First-principles data

Task: estimate the rev-vdW-DF2 result for Mo(NH₂)(CO)₅/β-Mo₂N(001) (mixed Mo/N termination).
Answer: total net Bader charge summed over the adsorbate atoms -1.88 e, work function change upon adsorption at one adsorbate per 1.62 nm² 0.51 eV and harmonic ν_max of the adsorbate 3422 cm-1

Task: estimate the r²SCAN+rVV10 result for Si(OEt)4 adsorbed on TiN(111), with a full layer of NH in the places of the next N (molecular adsorption, coverage 0.68 nm⁻²) (remark: an idealized termination).
Answer: q_ads (Bader, net) -0.02 e and Δφ upon adsorption -0.15 eV

Task: estimate the rev-vdW-DF2 result for surface-bound CHCHCC on aluminum-terminated Al₃Ta(110).
Answer: total net Bader charge summed over the adsorbate atoms -2.95 e, work function change upon adsorption at one adsorbate per 1.4 nm² 0.00 eV and harmonic ν_max of the adsorbate 3049 cm-1

Q: What does rev-vdW-DF2 give for Ni(CH3C(CH2)CH3)Cl adsorbed on Al/Ni-terminated NiAl(110)?
A: The total net Bader charge summed over the adsorbate atoms is -0.89 e, the work function change upon adsorption at one adsorbate per 0.94 nm² is -0.53 eV and the harmonic ν_max of the adsorbate is 3046 cm-1.

Task: estimate the rev-vdW-DF2 result for CH3CCCCH3 adsorbed on Al/Rh-terminated RhAl(110).
Answer: total net Bader charge summed over the adsorbate atoms -1.20 e, work function change upon adsorption at one adsorbate per 1.01 nm² -0.60 eV and harmonic ν_max of the adsorbate 2989 cm-1

Q: What does rev-vdW-DF2 give for SiHCl₂ on Si-terminated tetragonal MoSi₂(112) with 16.9 preadsorbed Si atoms/nm² (periodic surface cell of 1.24 square nanometres) (remark: the surface itself rearranges; the layer rearranges into a lower form than its reference; the layer has a lower arrangement that the search missed)?
A: The total net Bader charge summed over the adsorbate atoms is -0.21 e, the work function shift upon adsorption is 0.08 eV and the harmonic ν_max of the adsorbate is 2149 cm-1.

Task: estimate the r²SCAN+rVV10 result for HfCp(NMe2)3 adsorbed on bare Rh(111) (molecular adsorption, coverage 1.01 nm⁻²).
Answer: q_ads (Bader, net) 0.23 e and Δφ upon adsorption -1.99 eV

Q: What does r²SCAN+rVV10 give for Ru(η5-C5H5)2 adsorbed on clean Ta(110) (molecular adsorption, coverage 0.81 nm⁻²) (remark: partly dissociated, with a bond stretched by over 18%)?
A: The q_ads (Bader, net) is -2.54 e and the Δφ upon adsorption is -1.45 eV.

Task: estimate the r²SCAN+rVV10 result for N,N'-diisopropylformamidine adsorbed on hydroxylated α-Al2O3(0001), with 15.3 bridging OH per nm² (coverage 0.73 per nm², intact).
Answer: q_ads (Bader, net) 0.04 e and adsorption-induced change in vacuum level, ΔE_vac -0.32 eV

Task: estimate the r²SCAN+rVV10 result for NEt3 adsorbed on amorphous SiO2 with 4.1 OH per nm² (molecular adsorption, coverage 0.69 nm⁻²) (remark: one small patch, and a learned potential made the glass; the surface is metastable, as it has a lower form; at best metastable, as a reacted form is lower in r2SCAN+rVV10).
Answer: q_ads (Bader, net) 0.12 e and adsorption-induced change in vacuum level, ΔE_vac -0.47 eV

Task: estimate the rev-vdW-DF2 result for CH3CHC adsorbed on Ni-terminated δ-Ni2Si(100) (axes b < a < c).
Answer: total net Bader charge summed over the adsorbate atoms -0.92 e, work function change upon adsorption at one adsorbate per 1.05 nm² -0.42 eV and harmonic ν_max of the adsorbate 3019 cm-1

Q: What does rev-vdW-DF2 give for atomic H adsorbed on Mo(110) precovered with 9.1 H per nm² (1.75 nm² cell)?
A: The total net Bader charge summed over the adsorbate atoms is -0.44 e, the work function shift upon adsorption is 0.01 eV and the harmonic ν_max of the adsorbate is 1247 cm-1.